At the PBEsol ΔSCF on r²SCAN+rVV10 geometries level, a Rh atom (bonded to 6 O) of gaseous tris(acetylacetonato)rhodium (Rh(acac)3) (free molecule) (remark: its lab check passed, but lacked some of these elements; its calibration, in a metal, may not carry over; less sure for a transition metal in a compound) shows a Rh 3d5/2 XPS binding energy on the vacuum scale with single-line experimental calibration of 314.62 eV.